Computed values

the reaction RuCl2(CO)* → RuCl(CO)* + Cl* on Ru(0001)
functional: rev-vdW-DF2
remark: this method puts whole depositions too far uphill
reaction energy with each species adsorbed separately: -0.78 eV

the reaction HCOOH* → CHOH* + O* on Rh(211)
functional: rev-vdW-DF2
remark: not checked against measurements
reaction energy with each species adsorbed separately: -0.13 eV

amorphous HfO₂ with 6.7 OH per 100 Å² of surface, reaction [C2H5S]* + HfCp(NMe2)3 → NMe2* + [C2H5S]Hf(C5H5)(NMe2)2 (HfCp(NMe2)3 = (cyclopentadienyl)tris(dimethylamido)hafnium) at a full inhibitor layer of ethanethiol (bound by EtSH + OH* → C2H5S* + H2O; 3.3 per nm²), 1.19 nm² cell
functional: ωB97M-V//r2SCAN+rVV10
remark: not checked against measurements; one patch of a glass that a learned potential made; the separated products may be too high
reaction energy between isolated reactants and isolated products: 0.03 eV

Mo(PF₃)₄* → Mo(PF₃)₃* + PF₃* on the Si-terminated (101̄1) surface of hexagonal MoSi₂
functional: rev-vdW-DF2
remark: this method puts whole depositions too far uphill
reaction energy with each species adsorbed separately: -1.51 eV